Calculated properties

According to RPBE//rev-vdW-DF2, the reaction NiCp2* → Ni(cyclo[CCHCHCHCH])(Cp)* + H* on Ni-terminated δ-Ni2Si(100) (axes b < a < c) has an activation barrier from the adsorbed reactant of 1.12 eV and an energy of the transition state relative to the gas-phase reactant of 0.69 eV.
According to HSE06 ΔSCF on r2SCAN+rVV10 geometries, an N atom (in C2H10HfN3; bonded to 2 C and Hf; accepting an H bond from N) of the adsorbed product of the step N-Hf(NH2)(NMe2)2* + NH3 → N-Hf(NH2)2(NMe2)* + HNMe2 (earlier: Hf(NMe2)4 binds at N-H and loses NMe2 as HNMe2, then NH3 replaces the grafted group's NMe2 with NH2, releasing HNMe2) on β-Si3N4(0001) with 6.0 NH2 and 6.0 NH per nm² (coverage 0.67 per nm²) (remark: not checked against measurements; the product may have lower forms) has a core-level N 1s binding-energy shift (relative to N bonded to 2 C and Hf in gaseous Hf(NMe2)4) of -1.74 eV.
At the r2SCAN+rVV10 level, one Ag atom on free-standing graphene with a Stone-Wales defect (remark: not checked against measurements; the atom heals the defect) shows a barrier to pass through the sheet from where it lands of 5.48 eV.
At the DFT (LDA) level, O-deficient orthorhombic Pca2_1 ZrO₂ with uncompensated vacancies on 1.56% of the O sites (epitaxial (001) film, 0% in-plane biaxial strain, Zr₃₂O₆₃ supercell, single domain, 1 = long axis, 3 = direction of P with fluorite as reference) (remark: not checked against measurements) shows a piezoelectric constant e33 of -1.99 C/m², a piezoelectric constant e31 of -1.14 C/m², a piezoelectric constant e32 of -1.70 C/m², a piezoelectric constant e15 of -0.17 C/m² and a piezoelectric constant e24 of 0.76 C/m².